We ran HSE06-D3(BJ)//r2SCAN+rVV10 with a ωB97M-V cluster correction on the reaction O-AlMe2* + Me2NNH2 → O-AlMe(NHNMe2)* + CH4 (co-reactant's ligand exchange; following O-H* + AlMe3 → O-AlMe2* + CH4; the grafted Al is bonded to one O and one OH of the surface) on SiO$_2$(101) (α-cristobalite, 4.9 single silanols/nm²) (lateral cell size 1.63 nm²) (remark: r2SCAN+rVV10 missed its lab check on barriers) and found that its forward barrier from the adsorbed state is 0.99 eV, its ΔE‡ relative to separated reactants is -0.15 eV and its reverse barrier height measured from the adsorbed product state is 0.74 eV.